First-principles data

r2SCAN gives β-SbO2 in C2/c a shortest distance from Sb to another atom of 1.971 Å.